We ran PBEsol on rescaled r²SCAN geometries on the point defect Sᵢ in orthorhombic dinickel silicide (space group No. 62) (in 1 bar H₂S + 1 bar H₂, provided no compound precipitates) (remark: not checked against measurements; the small cell strains the interstitial, raising its energy) and found that its common logarithm of the equilibrium S-to-host atom ratio in solid solution at 100 °C is -61.4, its common logarithm of the equilibrium S-to-host atom ratio in solid solution at 400 °C is -35.3 and its common logarithm of the equilibrium S-to-host atom ratio in solid solution at 800 °C is -23.0. We ran r2SCAN meta-GGA on the point defect Sᵢ in tetragonal tantalum (space group No. 136) (p(S₂) = 1 bar, compound formation neglected) (remark: not checked against measurements; beyond the dilute limit, so only a formal value) and found that its common logarithm of the equilibrium S-to-host atom ratio in solid solution at 100 °C is 10.4, its common logarithm of the equilibrium S-to-host atom ratio in solid solution at 400 °C is 3.2 and its common logarithm of the equilibrium S-to-host atom ratio in solid solution at 800 °C is 0.0.